Task: estimate the r2SCAN meta-GGA result for rhombohedral BiKO6Sn2 (R3, No. 146).
Answer: B_0 134 GPa